In2VO5 (indium vanadium oxide) (No. 33) / r²SCAN+U / total magnetic moment per atom 0.12 μB per atom
Zr4C2SbTe (P-6m2) / r2SCAN / real part of the dielectric constant at a wavelength of 633 nm -1.7 / ε2 at 633 nm 14
SrRh6Ge4 (strontium rhodium germanide) (No. 187) / r2SCAN / resistivity–mean free path product along the worst axis 23.4 ×10⁻¹⁶ Ω m²
Sr2La2MgRuO8 (P4/mmm) / HSE06 / computed band gap 0.00 eV